We ran SevenNet-l3i5 (machine-learned potential) on ordered Al₀.₇₅In₀.₂₅O [Amm2] (remark: doubtful: the cell and its end members may not have kept one structure) and found that its formation energy referenced to the I4/mmm phases of InO and AlO is -33.77 meV/atom.